Crystal & Case & Method & Remark & Result \\
\hline
4H-carborundum & pair made of substitutional Ti on the Si site and an O interstitial, 4H polytype, charge 0, Cs symmetry, local vibrational mode: the highest of 2, an asymmetric C-O-Si stretch & r2SCAN & the structure may be metastable in r2SCAN & kinetic energy distribution (KED) fraction for the O atom in the defect 0.56; squared amplitude of the normalized mass-weighted eigenvector on a C atom 1.40 Å from the defect O 0.38; squared amplitude of the normalized mass-weighted eigenvector on a Si atom 1.62 Å from the defect O 0.03; vibration angle of the defect's O atom with respect to the c-axis 10 degrees \\
Ta_i in amorphous Ti$_{42}$C$_{17}$N$_{41}$ & inserted into the largest voids, then relaxed, average over sites & r2SCAN & not checked against measurements; a learned potential made the glass & solution energy relative to bulk Ta -0.25 eV \\
P21/c monoclinic ZrO$_2$ with cation-site La (12.5%) and anion-site F (6.25%) & 0 GPa, Zr$_{28}$La$_4$O$_{60}$F$_4$ quasirandom supercell, single configuration & PBEsol & - & ε$_r$^S (static, mean) 21.5; minimum principal value of the static relative permittivity tensor at fixed strain 19.4; intermediate principal component of the static permittivity tensor (clamped) 21.2; highest principal static relative permittivity at constant strain 23.8 \\
single strontium atom on free-standing graphene with a four-atom vacancy centred on one C with its three neighbours, its 6 edge atoms each bonded to one H & at the saddle point for penetration through the sheet & r2SCAN+rVV10 & - & vertical distance from the sheet midplane 0.01 Å; QTAIM charge of Sr 1.53 e; local magnetic moment on the Sr atom from Hirshfeld partitioning 0.00 Bohr magnetons; spin moment of the whole cell (N↑ − N↓) 0 Bohr magnetons; shortest Sr-H distance 2.15 Å; shortest Sr-C distance 2.54 Å \\